formula  symmetry  case  functional  remark  E_surf [J m⁻²]  expt.
AlInN2  #33  (100) surface plane, 8.6 Å thick film  GGA-PBE  -  1.56  -
CoNiSi2  Pmn21  (010) surface, 5.2 Å film  r²SCAN  doubtful: it includes the strain energy of another functional's geometry  2.77  -
K2NiF4-type VSr2O4  -  (001) surface plane, 12.8 Å thick film  MACE-MPA-0 (machine-learned potential)  -  0.57  -
MoVH  #8  (010) surface plane, 7.9 Å thick film  GGA-PBEsol  doubtful: it includes the strain energy of another functional's geometry  2.89  -
CoPtO2 delafossite  -  (11-20) surface plane, 5.6 Å thick film  r²SCAN  -  2.00  -
ZnHgSeTe  #156  (11-20) surface plane, 4.3 Å thick film  r2SCAN+D4  doubtful: it includes the strain energy of another functional's geometry  0.18  -
TiWO4  #51  (100) surface plane, 7.9 Å thick film  LDA  doubtful: it includes the strain energy of another functional's geometry  1.32  -
CoRu  Cmcm  (001) surface, 7.8 Å film  GGA-PBEsol  -  3.11  -
TiNbN2  I41/amd  (001) surface, 4.3 Å film  LDA  doubtful: it includes the strain energy of another functional's geometry  1.78  -
AlAg  #166  (11-20) surface plane, 5.8 Å thick film  GGA-PBEsol  -  1.02  -
WRuN2  #156  (11-20) surface plane, 5.6 Å thick film  GGA-PBE  doubtful: it includes the strain energy of another functional's geometry  1.35  -
Pb2Ga2ZrCa  #38  (010) surface plane, 8.7 Å thick film  LDA  doubtful: it includes the strain energy of another functional's geometry  0.86  -
LuF3  #164  (11-20) surface plane, 7.7 Å thick film  GGA-PBE  -  0.40  -
TiHfGeSi3  #5  (100) surface plane, 6.4 Å thick film  GGA-PBEsol  -  1.89  -
In2Sc3N5  #12  (100) surface plane, 13.8 Å thick film  GGA-PBEsol  -  2.45  -
RbCsSe  #129  (100) surface plane, 11.5 Å thick film  PW91  doubtful: it includes the strain energy of another functional's geometry  0.24  -
WAs2  C2/m  (100) surface, 16.0 Å film  WC  doubtful: it includes the strain energy of another functional's geometry  1.42  -
CdHgZn2S4  P3m1  (11-20) surface, 5.9 Å film  GGA-PBEsol  -  0.36  -
double perovskite ReSr2LiO6  #87  (100) surface plane, 11.0 Å thick film  MACE-MPA-0 (machine-learned potential)  -  0.90  -
In2CO  #160  (11-20) surface plane, 5.5 Å thick film  r²SCAN  doubtful: it includes the strain energy of another functional's geometry  1.10  -
V2NbSi6  #21  (001) surface plane, 6.5 Å thick film  GGA-PBE  -  2.17  -
BaGa4Sn  P3m1  (11-20) surface, 9.5 Å film  r²SCAN  doubtful: it includes the strain energy of another functional's geometry  0.53  -
wurtzite MgSe  -  (10-10) surface plane, 11.0 Å thick film  PET-MAD-S 1.6 (machine-learned potential)  -  0.49  -
rock-salt ZrC  #225  (001) surface plane, 18.8 Å thick film  GGA-PBE  -  1.60  ZrC (Fm-3m): mean surface energy = 0.9 J/m²